DFT results

gallium(III) nitride (GaN), vacancy-Ca pair (Vac_Ga–Ca_Ga), spin magnetic moments of 2 and 1 μB in charge states +2 and +1, respectively | DD-r²SCAN (remark: the same atoms are lower as another defect; such values missed their lab check) | classical (Franck-Condon) emission energy for radiative electron capture at charge +2 2.29 eV | E_opt (vertical), hole photoionization to the valence band from charge +2 1.40 eV
elemental silicon (Si), Sb-Pt pair (Sb_Si–Pt_Si), spin magnetic moments of 1 and 0 μB in charge states 0 and -1, respectively | DD-r²SCAN (remark: the spin is unsure; such values missed their lab check) | classical (Franck-Condon) emission energy for radiative electron capture at charge 0 0.06 eV | Franck-Condon photoionization energy for electron release from charge -1 0.41 eV | vertical emission energy for recombination of a valence band hole with the defect in charge state -1 0.74 eV | E_opt (vertical), hole photoionization to the valence band from charge 0 1.09 eV
quartz (silicon dioxide) [P3221], Ge-Al pair (Ge_Si–Al_Si), spin magnetic moments of 1 and 0 μB in charge states 0 and -1, respectively | DFT (r2SCAN) (remark: such energies were too low in their lab check) | classical (Franck-Condon) emission energy for radiative electron capture at charge 0 5.12 eV | E_opt (vertical), hole photoionization to the valence band from charge 0 1.49 eV
aluminium nitride (AlN), Co-on-Al substitution (Co_Al), spin magnetic moments of 4 and 3 μB in charge states 0 and -1, respectively | DFT (r2SCAN) (remark: such energies were too low in their lab check) | classical (Franck-Condon) emission energy for radiative electron capture at charge 0 2.46 eV | Franck-Condon photoionization energy for electron release from charge -1 3.63 eV | vertical emission energy for recombination of a valence band hole with the defect in charge state -1 1.28 eV | E_opt (vertical), hole photoionization to the valence band from charge 0 2.45 eV